First-principles data

Task: estimate the r2SCAN+rVV10 result for AlCl3 on a-SiO2 with 4.1 F per nm² (0.69 intact molecules per nm²) (remark: not checked against measurements; one small patch, and a learned potential made the glass; counts from the monomer, though the vapour can be largely dimers; the surface is metastable, as it has a lower form).
Answer: adsorption energy, negative when adsorption is favourable -0.89 eV

Q: What does RPBE//rev-vdW-DF2 give for H$_{2}$* on F-precovered Ir(111), 7.8 F nm⁻² (1.03 nm² surface supercell) (remark: the same calculation in rev-vdW-DF2 missed its lab check on clean surfaces; an adsorbed state may be short-lived)?
A: The surface binding energy of the adsorbate, E$_{b}$ (negative if bound) is -0.46 eV.